Computed values

crystal & system & method & remark & isotropic ⁸⁹Y hyperfine coupling a [MHz] & axial ⁸⁹Y hyperfine coupling b (A∥ = a + 2b) [MHz] \\
\hline
C-type Y2O3 & H at an interstitial site neighboring substitutional Zr on the Y site, charge -1, spin 1/2, on the Y site with 6 O at a mean 2.28 Å, about C1 symmetry, nucleus: Y with 6 O at 2.25 to 2.35 Å, 3.78 Å from the atom with the most spin & PBEsol on HSE06 geometries & hardly checked against measurements for such a metal; the isotropic part lacks core polarization & -6.80 & -1.46 \\